First-principles data

Formula; System; Functional; Remark; NQCC C_Q for ¹⁷O [MHz]
amorphous InGaZnO4 of low density (5.24 g/cm³); "O atom (bonded to 2 In and 1 Ga; 3.17 Å from the defect) at an O vacancy (charge 0; the missing O was bonded to 1 In, 1 Ga and 1 Zn; nearest metals Zn at 1.7 Å, In at 1.7 Å, Ga at 2.8 Å, In at 3.1 Å and Ga at 3.3 Å)"; LAK on r2SCAN geometries; "such values missed their lab check; a learned potential made the glass"; 4.17